First-principles data

Within r²SCAN+rVV10, a surface Si atom (bonded to H and 3 Si; 0.2 Å below the adsorbate-free surface's top heavy atom) beside reacted HCOOH (split into CHO2 (on Si) and H (on Si)) on bare Si(100), with buckled dimers (p(2×2)) (coverage 0.85 per nm²) (remark: other products may be lower) is found to have a Si-H bond distance of 1.49 Å, a d_min(Si–Si) of 2.36 Å and a largest bond length d(Si–Si) of 2.41 Å.

Within r²SCAN+rVV10, a surface Si atom (bonded to H, 3 Co and 2 Si, and to Ge of the adsorbate; 0.1 Å below the adsorbate-free surface's top heavy atom) beside reacted GeH4 (split into GeH2 (on Co and Si) and 2 × H (on Si)) on uncovered (111) face of CoSi2 with a terminal silicon–cobalt–silicon trilayer (coverage 0.91 per nm²) (remark: other products may be lower) is found to have a Si-H bond distance of 1.61 Å, a shortest Si-Co bond distance of 2.25 Å, a longest Si–Co bond length of 2.30 Å, a d_min(Si–Si) of 2.54 Å, a largest bond length d(Si–Si) of 2.56 Å and an interatomic distance of the Si-Ge bond (substrate to adsorbate) of 2.53 Å.